Computed values

Within RPBE + transition-state theory with r²SCAN vibrations, a single iridium atom adsorbed on the silicon-terminated (011) face of IrSi in the MnP structure (non-reconstructed surface, lowest-γ termination) (remark: the same calculation in r2SCAN missed its lab check on pure metals' adatoms; the perfect crystal would probably distort at 0 K; a lower path may exist; the crystal distorts easily, so it may depend on the cell; may not be converged with the cell's size) is found to have a log10 of the surface mass-transport diffusivity δD (cm³/s) at 100 °C along [100], stoichiometric crystal of -44.1, a log10 of the surface mass-transport diffusivity δD (cm³/s) at 300 °C along [100], stoichiometric crystal of -31.9 and a log10 of the surface mass-transport diffusivity δD (cm³/s) at 400 °C along [100], stoichiometric crystal of -28.5. the Ni adatom on Ni/Si-terminated fluorite NiSi2(331) (non-reconstructed surface, lowest-γ termination) was studied in PBEsol + transition-state theory with r²SCAN vibrations (remark: the same calculation in r2SCAN missed its lab check on pure metals' adatoms; which defect holds an off-stoichiometry is unsure; a lower path may exist; this ideal face wouldn't be stable in equilibrium), where its log10 of the surface mass-transport diffusivity δD (cm³/s) at 100 °C along [-110], stoichiometric crystal equals -44.8, its log10 of the surface mass-transport diffusivity δD (cm³/s) at 300 °C along [-110], stoichiometric crystal equals -32.4 and its log10 of the surface mass-transport diffusivity δD (cm³/s) at 400 °C along [-110], stoichiometric crystal equals -29.0.